Calculated properties

| formula | case | functional | remark | instantaneous depth of the bombarding particle 1.2 fs into the trajectory [Å] | instantaneous depth of the bombarding particle 7.1 fs into the trajectory [Å] | instantaneous depth of the bombarding particle 13 fs into the trajectory [Å] | instantaneous depth of the bombarding particle 19.1 fs into the trajectory [Å] | instantaneous depth of the bombarding particle 27.3 fs into the trajectory [Å] | instantaneous depth of the bombarding particle 34.1 fs into the trajectory [Å] |
|---|---|---|---|---|---|---|---|---|---|
| initially bare monoclinic HfO2(-111), after adding 10.7 HF per nm² | one impact of a neutral 25 eV Ar atom, θ = 0°, aim point 0.1 Å from the topmost Hf atom, impact parameters 1.08 Å to F at 1.5 Å above the top and 1.79 Å to F at 0.9 Å above the top, T = 0 K, depth positive below the host's topmost atom and negative above | r2SCAN molecular dynamics | one trajectory, not a mean | -4.59 | -3.94 | -3.29 | -2.68 | -2.03 | -1.71 |